Computed values

According to r2SCAN+rVV10, UMgNa2Te4 [P2/m] has a N(EF) including spin-orbit coupling of 0.30 per eV per atom.
According to r2SCAN meta-GGA, TiRhIrCu [F-43m] has a N(EF) including spin-orbit coupling of 0.98 per eV per atom and a binding energy per atom relative to free atoms (SOC included) of 5.59 eV atom⁻¹.
At the r2SCAN+rVV10 level, AgYbRaSe3 [Cmcm] shows a N(EF) including spin-orbit coupling of 0.56 per eV per atom.
According to r2SCAN meta-GGA, Ni9MnW2 [P4/mmm] has a N(EF) including spin-orbit coupling of 0.83 per eV per atom and a binding energy per atom relative to free atoms (SOC included) of 4.98 eV atom⁻¹.
According to r2SCAN meta-GGA, Sn12ScSr3 [P4/mmm] has a N(EF) including spin-orbit coupling of 0.39 per eV per atom.
At the r2SCAN meta-GGA level, Y3Au2Si3 [Cmcm] shows a N(EF) including spin-orbit coupling of 0.39 per eV per atom.
At the r2SCAN meta-GGA level, Ac2MgRhO6 [P21/c] shows a N(EF) including spin-orbit coupling of 0.18 per eV per atom.
According to r2SCAN meta-GGA, Ca2Au6Zn3 [R-3c] has a N(EF) including spin-orbit coupling of 0.32 per eV per atom.
At the r2SCAN meta-GGA level, Hf2SbAs [R3m] shows a N(EF) including spin-orbit coupling of 0.05 per eV per atom.
According to r2SCAN meta-GGA, SnAlPd4Mn2 [R-3m] has a N(EF) including spin-orbit coupling of 0.34 per eV per atom.
At the r2SCAN meta-GGA level, Ba2Rh3Sn [R-3m] shows a N(EF) including spin-orbit coupling of 0.49 per eV per atom.
At the r2SCAN meta-GGA level, BiInAu4Sb2 [I4/mmm] shows a N(EF) including spin-orbit coupling of 0.50 per eV per atom.
According to r2SCAN meta-GGA, CaIr3Si2 [Imma] has a N(EF) including spin-orbit coupling of 0.33 per eV per atom and a binding energy per atom relative to free atoms (SOC included) of 5.95 eV atom⁻¹.
At the r2SCAN meta-GGA level, MnWTa2 [Pmma] shows a N(EF) including spin-orbit coupling of 0.50 per eV per atom and a binding energy per atom relative to free atoms (SOC included) of 6.53 eV atom⁻¹.
According to r2SCAN meta-GGA, Hf4ON [I41md] has a N(EF) including spin-orbit coupling of 0.38 per eV per atom and a binding energy per atom relative to free atoms (SOC included) of 6.86 eV atom⁻¹.
At the r2SCAN meta-GGA level, SnAg2Ca3 [P-3m1] shows a N(EF) including spin-orbit coupling of 0.30 per eV per atom.
At the r2SCAN meta-GGA level, Ga3Pd2RhHf3 [P-6] shows a N(EF) including spin-orbit coupling of 0.23 per eV per atom.
At the r2SCAN meta-GGA level, Pd5SiBi [P4/mmm] shows a N(EF) including spin-orbit coupling of 0.40 per eV per atom.
According to r2SCAN meta-GGA, SnAuPd3 [C2/c] has a N(EF) including spin-orbit coupling of 0.39 per eV per atom.
According to r2SCAN meta-GGA, Pt13Y9 [C2/m] has a N(EF) including spin-orbit coupling of 0.37 per eV per atom and a binding energy per atom relative to free atoms (SOC included) of 5.89 eV atom⁻¹.
According to r2SCAN+rVV10, YLaSb [I4/mmm] has a N(EF) including spin-orbit coupling of 0.77 per eV per atom.
At the r2SCAN meta-GGA level, SnAu4MgLa2 [P-3m1] shows a N(EF) including spin-orbit coupling of 0.77 per eV per atom.
According to r2SCAN+rVV10, Ag2IrBa8 [C2/m] has a N(EF) including spin-orbit coupling of 0.69 per eV per atom.
At the r2SCAN meta-GGA level, Ga5Ir6Zr [Cmmm] shows a N(EF) including spin-orbit coupling of 0.24 per eV per atom.